Calculations on the (110) surface of CoCuAl in I4mm (6.0 Å film) with DFT-r2SCAN yield a net spin moment of 0.4 μB per atom.
Calculations on Cu2Co in Fm-3m, cubic with rev-vdW-DF2 yield a net spin moment of 0.6 μB per atom.
Calculations on ZnCoFeCr in F-43m, cubic with DFT (LDA) yield a net spin moment of 1.6 μB per atom.
Calculations on the (001) surface plane of chromium monotelluride in Fm-3m, cubic (17.2 Å thick) with BLYP yield a net spin moment of 2.0 μB per atom.